Calculated properties

Within transition-state theory on HSE06-D3(BJ)//r2SCAN+rVV10, the reaction O-[C3H9Si]* + HfI4 → O-HfI3* + [C3H9Si]I at a full inhibitor layer of (dimethylamino)trimethylsilane (bound by SiMe3(NMe2) + H* → SiC3H9* + C2H7N; 2.5 per nm²), less one molecule per cell, on amorphous HfO2 surface with an OH density of 6.7 nm⁻² (1.19 nm² cell, gas at 10 Pa) (remark: not checked against measurements; one patch of a glass that a learned potential made; with estimated vibrations) is found to have a log10 of the surface reaction rate constant relative to the adsorbed state, k in s⁻¹, T = 250 °C of -2.1.